- Te11Se (C2), (001) surface, 11.8 Å film: revPBE (remark: doubtful: it includes the strain energy of another functional's geometry) surface energy γ 0.29 J m-2
- Mn₃Ge (P6₃/mmc, hexagonal), (0001) slab, film thickness 4.2 Å: PET-OMat-S (machine-learned potential) surface energy γ 1.53 J m-2
- beta1-Cu3Al (Fm-3m), (110) surface, 4.1 Å film: LDA (remark: doubtful: it includes the strain energy of another functional's geometry) surface energy γ 2.05 J m-2
- GeO₂ (C2/m, monoclinic), (001) slab, film thickness 6.4 Å: PBE surface energy γ 0.27 J m-2
- CuAlTe₂ (R3̄m, rhombohedral), (112̄0) slab, film thickness 7.9 Å: SevenNet-l3i5 (machine-learned potential) surface energy γ 0.04 J m-2
- IrCoSi₂ (P2₁, monoclinic), (001) slab, film thickness 4.6 Å: SevenNet-l3i5 (machine-learned potential) surface energy γ 1.21 J m-2
- PbCdTe2 (R-3m), (11-20) surface, 8.8 Å film: PBEsol surface energy γ 0.30 J m-2
- ScAlN₂ (P4/mmm, tetragonal), (110) slab, film thickness 6.5 Å: PBE surface energy γ 1.02 J m-2
- C40 CrSi₂ (P6₂22, hexagonal), (0001) slab, film thickness 6.3 Å: SevenNet-0 (machine-learned potential) surface energy γ 1.70 J m-2
- PtAuSn₈ (C222, orthorhombic), (010) slab, film thickness 11.8 Å: PBE surface energy γ 0.32 J m-2
- cubic ScN, (001) slab, film thickness 13.5 Å: PET-OMat-S (machine-learned potential) surface energy γ 1.16 J m-2
- fcc Ru, (111) slab, film thickness 15.2 Å: r²SCAN+rVV10 surface energy γ 3.01 J m-2
- AgCuAl₂ (Imm2, orthorhombic), (100) slab, film thickness 5.8 Å: PET-MAD-S 1.6 (machine-learned potential) surface energy γ 1.09 J m-2
- V₃Si₄As₂ (C222, orthorhombic), (001) slab, film thickness 12.9 Å: PET-MAD-S 1.6 (machine-learned potential) surface energy γ 1.96 J m-2
- RuB₂ (Pmmn, orthorhombic), (100) slab, film thickness 4.3 Å: PBEsol surface energy γ 3.09 J m-2
- TiTaCN (R3m, rhombohedral), (112̄0) slab, film thickness 4.6 Å: PBEsol surface energy γ 3.40 J m-2
- anatase HfO2 (I41/amd), (100) surface, 6.0 Å film: PBE surface energy γ 1.03 J m-2
- Ag (R3̄m, rhombohedral), (0001) slab, film thickness 21.0 Å: SCC-DFTB (tight binding) surface energy γ 1.05 J m-2 [measured: Ag (Fm-3m): mean surface energy 1.13 J/m² (solid-vapor interface)]
- B20 MnSi (P2₁3, cubic), (001) slab, film thickness 6.8 Å: LDA (remark: doubtful: it includes the strain energy of another functional's geometry) surface energy γ 2.52 J m-2
- YScAlN3 (P3m1), (11-20) surface, 8.0 Å film: LDA (remark: doubtful: it includes the strain energy of another functional's geometry) surface energy γ 2.49 J m-2
- Cd₄HgTe₅ (Imm2, orthorhombic), (100) slab, film thickness 4.7 Å: MACE-MPA-0+D3(BJ) (machine-learned potential) surface energy γ 0.29 J m-2
- TaAl (R3̄m, rhombohedral), (101̄0) slab, film thickness 5.9 Å: PBE surface energy γ 1.93 J m-2
- CuPt-ordered InGaP₂, (112̄0) slab, film thickness 6.1 Å: PET-MAD-S 1.6 (machine-learned potential) surface energy γ 0.79 J m-2
- wurtzite BN, (101̄0) slab, film thickness 4.4 Å: PBE (remark: doubtful: it includes the strain energy of another functional's geometry) surface energy γ -0.39 J m-2
- ZnSiN₂ (P3m1, trigonal), (112̄0) slab, film thickness 4.6 Å: r2SCAN surface energy γ 1.51 J m-2
- CoCuSn₂ (P3̄m1, trigonal), (112̄0) slab, film thickness 6.0 Å: MACE-MPA-0 (machine-learned potential) surface energy γ 0.99 J m-2
- C49 TiSi₂, (001) slab, film thickness 5.3 Å: revPBE (remark: doubtful: it includes the strain energy of another functional's geometry) surface energy γ 1.55 J m-2
- CuPt-ordered Ga2AsSb (R3m), (11-20) surface, 6.3 Å film: PBEsol surface energy γ 0.60 J m-2
- galena (PbS), (001) slab, film thickness 9.0 Å: WC (remark: doubtful: it includes the strain energy of another functional's geometry) surface energy γ 0.37 J m-2
- TiSiC2 (P3m1), (11-20) surface, 6.4 Å film: PBE surface energy γ 1.93 J m-2
- RuCoSi₂ (P2₁, monoclinic), (001) slab, film thickness 9.1 Å: PBEsol surface energy γ 2.10 J m-2
- Li₃As (P6/mmm, hexagonal), (112̄0) slab, film thickness 9.0 Å: PBEsol (remark: doubtful: it includes the strain energy of another functional's geometry) surface energy γ 0.53 J m-2